According to GGA-PBE, the (010) facet of HfTiNbN3 [Imm2, orthorhombic] (d_slab = 6.5 Å) has a WF of 2.60 eV.